First-principles data

Crystal  Space group  Theory  Result
Cu2BeSnTe4  I-4  the study of doping limits (r2SCAN, against HSE06's band edges)  n-type doping limit below the conduction-band bottom 0.279 eV; p-type doping limit above the valence-band top -0.15 eV
orthorhombic Mg₂CdZn₂Se₅  Imm2  the study of doping limits (r2SCAN+rVV10, against HSE06's band edges)  n-type doping limit below the conduction-band bottom -0.20 eV; p-type doping limit above the valence-band top -0.12 eV; higher doping limit -0.12 eV
wolframite-type gallium tantalate  P2/c  the study of doping limits (r2SCAN, against HSE06's band edges)  n-type doping limit below the conduction-band bottom 0.59 eV; p-type doping limit above the valence-band top 2.18 eV
orthorhombic Si₂(CN₂)N₂  Aea2  the study of doping limits (r2SCAN, against HSE06's band edges)  n-type doping limit below the conduction-band bottom 0.87 eV; p-type doping limit above the valence-band top -0.32 eV
monoclinic Ca₂BiScO₆  P2₁/c  the study of doping limits (r2SCAN, against HSE06's band edges)  n-type doping limit below the conduction-band bottom 1.04 eV; p-type doping limit above the valence-band top 1.74 eV
triclinic Ba₃Ga₄O₉  P1̄  the study of doping limits (r2SCAN, against HSE06's band edges)  n-type doping limit below the conduction-band bottom 0.05 eV; p-type doping limit above the valence-band top 1.11 eV
orthorhombic BiInTe  Pnma  the study of doping limits (r2SCAN+rVV10, against HSE06's band edges)  n-type doping limit below the conduction-band bottom -0.22 eV; p-type doping limit above the valence-band top -0.16 eV; higher doping limit -0.16 eV
hexagonal LaAuO₂  P6₃/mmc  the study of doping limits (r2SCAN, against HSE06's band edges)  n-type doping limit below the conduction-band bottom 1.26 eV; p-type doping limit above the valence-band top 0.41 eV
cubic magnesium sulfide  F4̄3m  the study of doping limits (r2SCAN, against HSE06's band edges)  n-type doping limit below the conduction-band bottom -0.60 eV; p-type doping limit above the valence-band top 0.51 eV; higher doping limit 0.51 eV
tetragonal MgCd₄Te₅  I4̄m2  the study of doping limits (r2SCAN, against HSE06's band edges)  n-type doping limit below the conduction-band bottom -0.29 eV; p-type doping limit above the valence-band top -0.04 eV
chalcopyrite silver aluminum telluride  -  the study of doping limits (r2SCAN, against HSE06's band edges)  n-type doping limit below the conduction-band bottom 0.916 eV; p-type doping limit above the valence-band top -0.22 eV
monoclinic Cu₃Ga₃Te₄Se₂  C2  the study of doping limits (r2SCAN+rVV10, against HSE06's band edges)  n-type doping limit below the conduction-band bottom 0.69 eV; p-type doping limit above the valence-band top -0.30 eV